(11-20) ZrVC2 surface (R-3m, #166), 6.2 Å thick film / PBEsol / average DOS within approximately ±0.2 eV of the Fermi level 0.410 states/eV per atom
NiCu2Al (R-3m), (11-20) surface, 7.8 Å film / PBEsol / average DOS within approximately ±0.2 eV of the Fermi level 0.638 states/eV per atom
FeCo3, thin (001)-oriented layer, slab thickness ca. 8 Å, Miller indices {111} referred to the underlying cubic lattice / rSCAN / average DOS within approximately ±0.2 eV of the Fermi level 0.767 states/eV per atom / spin polarization near the Fermi level -64.02 % / largest on-site spin moment 2.958 μB
(001) molybdenum surface, 9.4 Å thick film / RPBE / average DOS within approximately ±0.2 eV of the Fermi level 0.930 states/eV per atom
CaGa2 (P6_3/mmc, #194) / LDA / average DOS within approximately ±0.2 eV of the Fermi level 0.146 states/eV per atom
(001) rocksalt yttrium monosulphide surface (Fm-3m, #225), 5.5 Å thick film / PBEsol / average DOS within approximately ±0.2 eV of the Fermi level 0.373 states/eV per atom
(001) CrB-type tantalum monoboride surface, 9.4 Å thick film / PBEsol / average DOS within approximately ±0.2 eV of the Fermi level 0.281 states/eV per atom
(10-10) cobalt monoaluminide surface (R-3m, #166), 3.9 Å thick film / PBEsol / average DOS within approximately ±0.2 eV of the Fermi level 1.044 states/eV per atom / spin polarization near the Fermi level -48.35 % / largest on-site spin moment 1.329 μB
WNb, (100) film, about 10 Å thick, with Ta for the outermost Nb / optB88-vdW / average DOS within approximately ±0.2 eV of the Fermi level 1.179 states/eV per atom
Ni2GeSi (P21/m), (010) surface, 5.1 Å film / PBEsol / average DOS within approximately ±0.2 eV of the Fermi level 0.457 states/eV per atom
(100) SrHfRu2Ge2 surface (Pmn2_1, #31), 8.8 Å thick film / PBE / average DOS within approximately ±0.2 eV of the Fermi level 0.630 states/eV per atom
(11-20) NaMoO2 surface (R-3m, #166), 8.5 Å thick film / r2SCAN / average DOS within approximately ±0.2 eV of the Fermi level 0.348 states/eV per atom